First-principles data

## ZnAuGaSe3(5 1 -2) surface [Cm, #8]
r2SCAN+rVV10 results
E_surf: 0.37 J/m^2

## CaTa2N4 [Ama2, #40]
r2SCAN meta-GGA results
magnetization M: 0.00 μ_B/atom

## TiSn2O4 [P42/mbc, #135]
r2SCAN+rVV10 results
theoretical density: 5.47 g/cc
formation energy ΔEcp relative to the most competing phases: 28 meV per atom
atomisation energy per atom: 5.58 eV/atom

## ScTeBr [Pmmn, #59], wavelength: 193, thickness: 2000, diameter: 50, bias: 3, gap: HSE06, bands: hse06
AMSET (on HSE06's bands) results
electron mobility (μe) in the PD: 9.6 cm² V⁻¹ s⁻¹
hole mobility in the photodiode: 51.9 cm² V⁻¹ s⁻¹

## Mg5Te4S [I-4, #82], temperature: 600, bands: hse06, carriers: electrons, doping: 19
r2SCAN's bands fitted to HSE06's (with spin-orbit coupling) results
E_CBM − E_VBM of the bands used (HSE06+SOC): 3.05 eV

## As2Se2S [C2/m]
HSE06+D3 results
volume: 21.8 Å³/atom

## hexagonal InGaO3 [P63/mmc]
Boltzmann equation in r2SCAN results
relative coherence contribution to the lattice thermal conductivity at 300 K (BTE, r2SCAN): 1.00 %
ratio of largest to smallest principal lattice thermal conductivity at 300 K from the phonon Boltzmann equation at the r²SCAN level: 1.09
minimum over directions of the lattice thermal conductivity κl at 300 K from r2SCAN Boltzmann transport: 21.97 W/(m·K)
average phonon broadening relative to mode frequency at 300 K from the BTE with the r2SCAN functional: 1.60 %
Tr(κL)/3 at 300 K from DFT (r2SCAN) and the Boltzmann transport equation: 23.32 W/(m·K)
r²SCAN κl,avg at T = 300 K and grain size d = 20 nm: 6.81 W/(m·K)

## Ti4MoTe4 [I4/m, #87]
r2SCAN+rVV10 results
modulus of rigidity (G): 34 GPa
modulus of elasticity: 82 GPa